Calculations on the initial uptake of triisobutylaluminium with no inhibitor on clean Cu(111) vs. amorphous SiO2 with 4.1 OH/nm² (p_precursor = 10 Pa) with transition-state theory on rev-vdW-DF2//r²SCAN+rVV10 (no better than guessing on published processes) (remark: this method missed its lab check on sticking probabilities; first steps on ideal surfaces, not a film's selectivity; one patch of a glass that a learned potential made; the limits are for a further step that takes 1 s or no time; the slab has a lower form; this approach missed its lab check on selectivity; uptake on Cu(111) may be too high) yield a lower limit of log10 of the uptake rate on Cu(111) over that on SiO2 (350 °C) of -0.9 and a upper limit of log10 of the uptake rate on Cu(111) over that on SiO2 (350 °C) of 0.4.